Calculated properties

K₂NiO₂ (space group I4/mmm, #139); PBE+U; magnetization M 0.40 Bohr magnetons per atom
Th2Co17 (space group R-3m); r2SCAN; magnetization M 1.36 Bohr magnetons per atom; vs observed: saturation moment per atom = 1.27 μB (Th2Zn17 type, 0 K)
nickel(II) sulfide (NiS) (space group P4₂/mmc, #131), same cell size and shape as PtS; PBEsol; magnetization M 0.00 Bohr magnetons per atom
ordered CoPdSi₀.₅Ge₀.₅ (space group Pm, #6); PBE; magnetization M 0.19 Bohr magnetons per atom
lanthanum ferrite (LaFeO₃) (space group R-3c, #167), magnetic ordering: ferromagnetic; WC; magnetization M 0.56 Bohr magnetons per atom; vs observed: LaFeO3 (orthorhombic perovskite, Pnma): saturation moment per atom = 0.0088 μB (single crystal, in a saturating field, weak ferromagnetic moment of canted antiferromagnet, bulk)
Co₂PdPt (space group Pmmm, #47), +1.5% biaxial strain parallel to (001); revTPSS; magnetization M 1.14 Bohr magnetons per atom
TaCrCN (space group R3m); PBEsol; magnetization M 0.49 Bohr magnetons per atom
AgFeGeMn (space group F-43m, #216); AM05; magnetization M 1.27 Bohr magnetons per atom